According to harmonic transition-state theory on rev-vdW-DF2, the reaction Rh(MeCp)(chd)* → Rh(cyclo[C(CH2)CHCHCHCH])(chd)* + H* on Rh(211) precovered with 1.7 (MeCp) per nm² (1.78 nm² cell, chd: 1,3-cyclohexadiene) (remark: this method missed its lab check on clean surfaces' barriers; an adsorbed state may be short-lived; the layer has a lower arrangement that the search missed; may be too fast, as any rise to the separated fragments isn't counted) has a lg(k_fwd/s⁻¹) at 200 °C of 7.8, a lg(k_fwd/s⁻¹) at 300 °C of 8.7 and a lg(k_fwd/s⁻¹) at 400 °C of 9.3.
According to PBEsol ΔSCF on HSE06 geometries, a Si atom (bonded to 3 O at 1.60 to 1.68 Å and 1 Si at 2.34 Å; 3.3 Å from the defect's centre; 1.2 Å into the amorphous SiO2 from the interface) at an O vacancy with added Cl (charge -1; 0.1 Å into the amorphous SiO2 from the interface) in a stack of Hf0.5Zr0.5O2 (orthorhombic, (100) orientation) on SiO2 (amorphous) (remark: atoms' shifts narrowly missed their lab check; one small model of the interface; the alloy is an ordered stand-in; includes a wider rearrangement of the stack; atoms move off their sites; the frozen core made Si's shifts 12% too large in test molecules) has a Si 2p chemical shift relative to the same atom in the absence of the defect of -0.91 eV, an initial-state component of the Si 2p CLS vs. the same atom in the defect-free cell of -0.54 eV and a final-state contribution to the Si 2p core-level shift relative to the same atom without the defect of -0.37 eV.
At the rev-vdW-DF2 level, a single Ir-for-Nb substitution 4.1 Å under the terminating Si plane of NbSi2(10-12) (remark: this method missed its lab check on pure metals) shows an Ir_Nb defect formation energy with chemical potentials from solid Ir and solid Nb of 1.03 eV.
According to r²SCAN+rVV10//rev-vdW-DF2, the reaction CH2CHCHC* → CHCHCHC* + H* on Co(0001) (remark: not checked against measurements) has a ΔE of reaction with adsorbates at infinite separation of -0.18 eV.
At the r²SCAN level, the metal atom (of those within 4 Å) whose 1s level changes most at an O vacancy (charge +2) in a-In-Ga-O (cation ratio In:Ga = 1:5) (remark: such values missed their lab check; a learned potential made the glass; some sites include a lasting rearrangement of the glass) shows an absolute ⁷¹Ga C_Q (mean of 32 sites where that metal is Ga) of 24.8 MHz, a minimum magnitude of C_Q(⁷¹Ga) over 32 such Ga sites of 10.5 MHz, an upper end of the range of unsigned ⁷¹Ga quadrupole couplings C_Q at 32 such gallium sites of 47.3 MHz, a standard deviation (1σ) of the magnitude of the ⁷¹Ga quadrupolar coupling constant C_Q over 32 sites where that atom is Ga of 8.1 MHz, a mean magnitude of the ⁷¹Ga quadrupole coupling constant C_Q over the 28 sites bonded to 4 O of 25.4 MHz and a mean magnitude of the ⁷¹Ga quadrupole coupling constant C_Q over the 4 sites bonded to 5 O of 20.8 MHz.
At the HSE level, calcium substituting for gallium neighboring zinc substituting for gallium in wurtzite GaN (lowest-energy structure taken separately for each charge) (remark: the pair may not be bound; not checked against measurements) shows a ΔE^f (q = -2, E_F = E_v, hydrostatic, ΔV/V_0 = -1.5%) of 258 meV, a ΔE^f (q = -2, E_F = E_v, hydrostatic, ΔV/V_0 = +1.5%) of -256 meV, a change in defect formation energy at -2% biaxial strain in the (001) plane for charge state -2, with the Fermi level at the VBM of 451 meV, a change in defect formation energy at +2% biaxial strain in the (001) plane for charge state -2, with the Fermi level at the VBM of -793 meV, a formation enthalpy change of the defect in charge state -2 with uniaxial loading along [100] to -1% strain, preferred orientation, Fermi energy at the valence-band edge of 0 meV and a formation enthalpy change of the defect in charge state -2 with uniaxial loading along [100] to +1% strain, preferred orientation, Fermi energy at the valence-band edge of -162 meV.
According to RPBE, a lone Ir adatom at a step of Al(100) whose edge runs along a close-packed row (remark: the same calculation in r2SCAN+rVV10 missed its lab check on barriers; the adatom is metastable, as it's lower once it enters or rearranges the surface; it may sink or react before it hops) has a hop barrier for an adatom attached at the step's foot, moving along the step of 0.839 eV.
According to RPBE//r²SCAN+rVV10, the reaction O-H* + Sn(OMe)4 → O-Sn(OMe)3* + MeOH (first ligand exchange) on hydroxyl-terminated β-Ga2O3(010), 5.8 terminal OH and 5.8 bridging OH per nm² (1.37 nm² supercell) (remark: not checked against measurements; other bonds change too) has a reactant adsorption energy (negative if bound) of -0.47 eV.
At the RPBE on rescaled r²SCAN geometries level, S trapped at a vacancy of Al in Al2Au (space group Fm-3m) (S coordinated by 4 Au and 6 Al) (remark: not checked against measurements; the lowest interstitial has a host atom off its site, which may take a high barrier to reach; in the undisturbed crystal it would dissolve less, bind to vacancies more strongly and perhaps move faster) shows a ZPE-uncorrected E_bind(S_i–vacancy) with attraction taken as positive of 1.64 eV and an E_b(S–vacancy) for interstitial S (positive = bound, incl. r²SCAN ZPE) of 1.65 eV.
At the HSE06 ΔSCF on r²SCAN+rVV10 geometries level, an O atom (in C3H9O2Si; bonded to C and Si; accepting an H bond from O; one of 2 alike) of the adsorbed product of the step O-H* + SiMe(OMe)3 → O-SiMe(OMe)2* + MeOH on (101) surface of α-cristobalite SiO2 with a single-silanol density of 4.9 nm⁻² (areal coverage of 0.61 per square nanometer) (remark: not checked against measurements; the product may have lower forms) shows a core-level O 1s binding-energy shift (relative to O bonded to C and Si in gaseous SiMe(OMe)3) of 0.59 eV.
At the rev-vdW-DF2 level, the band of the skeletal bend at CH bonded to two C and two Mo (mixed with the skeletal bend at C bonded to two C and two Mo; the higher in wavenumber of 2 such; one mode per cell) at the reacting site after the step C5H5* → C5H4* + H* (earlier: Cp is adsorbed alone) on Mo(110) with no preadsorbed species (1.1 nm² surface cell) (remark: not checked against measurements; the product may have lower forms) shows an infrared intensity per cell for polarization perpendicular to the surface of 0.3 km/mol.
According to GGA-PBEsol, Mg2 cluster adsorbed on clean TiC(100) (most favorable adsorption geometry found, cluster unreacted with the surface) (remark: the same calculation in r2SCAN+rVV10 missed its lab check) has an average adatom–adatom binding energy per atom of the cluster, isolated-adatom reference (positive = attractive) of 0.36 eV, an E_(N−1) + E_1 − E_N (adsorbed clusters and isolated adatom) of 0.71 eV, an energy per atom above the bulk-metal reference of 0.38 eV and an E_b/n relative to isolated gas-phase atoms (positive = bound) of 1.33 eV.
According to HSE, a Hf atom (bonded to 6 O at 1.95 to 2.32 Å; 3.4 Å from the defect's centre; 1.4 Å into the monoclinic HfO2 from the interface) at an O vacancy with added 2 H (charge +4; 0.1 Å into the amorphous SiO2 from the interface) in a stack of interface model of monoclinic HfO2(001) on a-SiO2 (remark: one small model of the interface; the passivant doesn't stay bonded at the defect) has an IAO-derived net atomic charge q(Hf) in the ground state of 1.61 e.
According to HSE06 on r²SCAN geometries, an O atom (bonded to 3 Zn; to 1 In and 3 Zn without the defect; 1.61 Å from the defect) at interstitial H (charge +1; as a hydroxyl; nearest metals Zn at 2.2 Å, In at 2.5 Å, In at 2.7 Å, Zn at 2.8 Å and Zn at 2.9 Å) in a-In-Zn-O (cation ratio In:Zn = 1:2) (remark: such values missed their lab check; a learned potential made the glass) has a NQCC C_Q for ¹⁷O of 2.77 MHz.
According to DD-r²SCAN, potassium substituting for aluminum in wurtzite AlN (net spin moment: 0 μB for charge +2, 1 μB for charge +1) (remark: the spin is unsure; may be a broken-symmetry spin state; such values missed their lab check) has an E_rel (q = +2, from the q = +1 geometry) of 0.84 eV, a Huang–Rhys factor for lattice relaxation after the charge-state change +1 → +2, evaluated in charge state +2 of 13, an effective phonon energy at charge +2, +2/+1 configuration coordinate of 58 meV, an E_rel (q = +1, from the q = +2 geometry) of 0.86 eV, a Huang–Rhys factor for lattice relaxation after the charge-state change +2 → +1, evaluated in charge state +1 of 12 and an effective phonon energy at charge +1, +2/+1 configuration coordinate of 63 meV.
At the LAK with a full core hole on r²SCAN geometries level, an O atom (neighbours Zn at 1.88 Å (which has 4 O), Ga at 1.88 Å (4 O), Ga at 1.90 Å (5 O); 2.03 Å from the defect) at an O vacancy (charge +2; the missing O was bonded to 1 In, 2 Ga and 1 Zn; nearest metals Ga at 1.9 Å, Zn at 2.2 Å, In at 2.3 Å, Ga at 2.4 Å and Ga at 3.5 Å) in a-InGaZnO (In:Ga:Zn = 1:4:1) (remark: such values missed their lab check; a learned potential made the glass; includes a lasting rearrangement of the glass) shows a ΔE_onset (O K-edge XAS, relative to the same atom without the defect) of -0.33 eV and a ΔE_centroid (O K-edge XAS, relative to the same atom without the defect) of 0.07 eV.
At the r²SCAN on HSE06 geometries level, Ni on Sn's site in rutile SnO2 (space group P42/mnm) (charge -2, spin 1, about D2h symmetry, nucleus: Sn with 6 O at 1.99 to 2.09 Å, 3.67 Å from the atom with the most spin, mean of 4 alike) shows a N↑ − N↓ in the atom's Voronoi cell of 0.002 electrons.
At the r²SCAN level, N on O's site with added H near the interface of amorphous SiO2 on amorphous InGaZnO4 (6.5 Å into the amorphous InGaZnO4 from interface 1) (remark: one site in one model; includes a wider rearrangement of the stack; its depth differs with its charge; not checked against measurements) shows an energy released on binding a free H atom, with the defect in charge state +1 both before and after of 3.53 eV.
At the HSE06-D3(BJ)//r²SCAN+rVV10 level, the etch step F(g) → F (on the site's own Sn), with none of the surface's bonds parted (the first reaction of F• near the Sn-Si back bond of (*Si)2SnF2; once the site has reacted with 1 F2; Sn in place of the reacting Si atom) on F-terminated Si(100)-(2×1), one F per dimer atom (1.18 nm² supercell) (remark: this method missed its lab check on barriers; a barrierless path may exist; another bond may react more easily; its electronic state is in doubt; semilocal DFT tends to lower or remove radicals' barriers; the etchant has already bound at the start; the saddle covers only part of the step; the saddle may be that of another motion) shows a reverse activation energy of 0.17 eV.
At the HSE06 + transition-state theory with a kT/h prefactor level, a Si dangling bond backed by two Si and one Ge near the SiO2/Si0.5Ge0.5(001) interface, with the Si0.5Ge0.5 strained to Si (0.8 Å into the Si0.5Ge0.5 from interface 2, total charge 0, reaction: Si-H + HF → Si-F + H2) (remark: one path at one site in one model; the reactants have a lower arrangement; not checked against measurements) shows a base-10 logarithm of the zero-point-corrected forward rate in s⁻¹ at 125 °C of -4.4 and a base-10 logarithm of the zero-point-corrected forward rate in s⁻¹ at 400 °C of 2.9.
According to HSE, gold substituting for titanium in rutile TiO2 (remark: spin-orbit coupling matters here, and is left out; less sure for a partly filled d or f shell; a charge may not be stable; the host's gap is unsure) has a trap level E_t − E_v (-1/-2) of 2.31 eV, a trap depth E_c − E_t (-1/-2) of 1.11 eV, a trap level E_t − E_v (-2/-3) of 2.55 eV and a trap depth E_c − E_t (-2/-3) of 0.87 eV.
At the PBE0-D3(BJ) on r²SCAN+rVV10 geometries level, the reaction Si-Si + HCl → Si-Cl + H-Si of one molecule with one Si-Si bond in hydrogenated a-Si containing 10 atomic percent hydrogen (represented by H12Si108) (cleaving one typical 2.41 Å bond, attacked Si 4-fold and leaving Si 4-fold coordinated by Si, angles to the bond at the leaving atom 90°, 107° and 118°) (remark: a learned potential made the glass) shows a theoretical HOMO–LUMO gap at Γ of the initial molecule-free cell of 2.44 eV, a theoretical Γ-point band gap of the supercell in the pre-reaction complex of 2.47 eV and a theoretical supercell band gap at Γ in the product state of 2.46 eV.
At the HSE level, strontium substituting for zirconium neighboring a vacancy on the oxygen sublattice in monoclinic ZrO2 (space group P21/c) (charge +1, spin 1/2, on the O site with 3 Zr at a mean 2.09 Å, about C1 symmetry, nucleus: Zr with 7 O at 2.04 to 2.19 Å, 2.17 Å from the atom with the most spin) (remark: this charge is never the stable one; the isotropic part is numerically unsure by about 3 MHz; the isotropic part lacks core polarization) shows a ⁹¹Zr Fermi contact term A_iso of 13.2 MHz.
At the optB86b-vdW on r²SCAN geometries level, Si on Mo's site in MoP (space group P-6m2) (remark: not checked against measurements) shows a Si impurity formation energy, referenced to bulk Si and bulk Mo of 3.77 eV.
According to PW6B95-D3(BJ)//ωB97X-D3(BJ), the gas-phase addition of H2S to WOF4 to form W(OH)(SH)F4 (remark: not checked against measurements) has an activation enthalpy at 298 K relative to the separated reactants on the singlet surface of 103.3 kJ/mol.
At the HSE level, ruthenium substituting for gallium in zinc-blende GaP (lowest-energy structure taken separately for each charge) (remark: not checked against measurements) shows a defect relaxation volume for q = 0 of -4.5 Å3, a lower bound over defect orientations of the formation energy change per unit tensile biaxial strain in the (001) plane, defect charge 0 of -10 meV/%, a (dE_f/dε_∥)_max over orientations, (001) biaxial strain, tension positive, q = 0 of 47 meV/%, a dE_f/dε for uniaxial stress ∥ [110] (ε > 0 in tension, q = 0, min. over orientations) of -39 meV/% and a strain derivative of the defect formation energy for uniaxial stress along [110] (tensile strain positive), charge state 0, maximum over defect orientations of 30 meV/%.
According to TASK, H interstitial near the interface between Al2O3 and As-terminated GaAs(001) (7.3 Å into the GaAs from interface 2, the lower As-terminated (001) face of GaAs against Al2O3, bonded to 1 As + 1 Ga at charge +1, bonded to 1 Ga at charge -1) (remark: one site in one model; its depth differs with its charge; the same calculation in HSE06 missed its lab check) has a defect effective U parameter centered on charge state 0 of -0.56 eV.
At the harmonic transition-state theory on optB88-vdW//rev-vdW-DF2 level, *SiH4 → *SiH3 + *H on Ru(0001) predosed with chlorine to 6.9 atoms nm⁻² (supercell area of 1.02 nm²) (remark: the same calculation in rev-vdW-DF2 missed its lab check on clean surfaces' barriers; any barrier to entering the layer is left out) shows a log10 γ (reaction probability per gas-phase collision with the surface, no blocking by the layer, 300 °C) of 0.0.
At the binary-encounter-Bethe (BEB) theory on G0W0 levels//ωB97X-D3(BJ) level, gaseous SiMe(OMe)3 (name: trimethoxy(methyl)silane) (remark: this method missed its lab check) shows a maximum total ionisation cross section by electron impact of 20.2 Å².
At the HSE06 + transition-state theory with r²SCAN prefactors level, interstitial O in amorphous In-Zn oxide (In:Zn = 5:1) (mean over sites) (remark: a learned potential made the glass; not checked against measurements; it may sooner change its charge at most sites; a lower hop is often missed) shows a log10 of the lowest-barrier hop rate per second, charge -2, spare oxide ion moving on, at 100 °C of 1.4, a log10 of the lowest-barrier hop rate per second, charge -2, spare oxide ion moving on, at 250 °C of 4.7 and a log10 of the lowest-barrier hop rate per second, charge -2, spare oxide ion moving on, at 400 °C of 6.6.
According to r²SCAN ΔSCF on r²SCAN+rVV10 geometries, a C atom (in C11H13Hf; bonded to 3 H and Hf) of reacted HfCp2Me2 (split into C11H13FHf (with F from the slab, with no bond to the surface) and CH3 (on Si)) on β-Si3N4 (0001) surface holding 6.0 F atoms and 6.0 NH species per nm² (areal coverage of 0.67 per square nanometer) (remark: not checked against measurements; other products may be lower) has a core-level C 1s binding-energy shift (relative to C bonded to 3 H and Hf in gaseous HfCp2Me2) of -0.04 eV, an initial-state part of the C 1s shift (relative to C bonded to 3 H and Hf in gaseous HfCp2Me2) of 0.72 eV and a final-state (screening) part of the C 1s shift (relative to C bonded to 3 H and Hf in gaseous HfCp2Me2) of -0.76 eV.
At the r²SCAN level, B on Be's site next to a vacancy of Be in wurtzite BeO (space group P63mc) (in its lowest form at each charge) (remark: not checked against measurements) shows a relaxation volume of the defect with charge +1, electron chemical potential at the VBM of -0.6 Å3, a charge-state +1 relaxation volume, Fermi level pinned to the conduction band edge of 7.3 Å3, a dE_f/dε_∥ ((001) biaxial strain, tension positive, charge state +1, E_F = E_VBM) of 52 meV/%, a strain derivative of the defect formation energy for uniaxial stress along [100] (tensile strain positive), charge state +1, E_F at the VBM, minimum over defect orientations of -10 meV/% and a maximum strain derivative of the defect formation energy over orientations, uniaxial tension along [100], charge state +1, Fermi level at the VBM of 53 meV/%.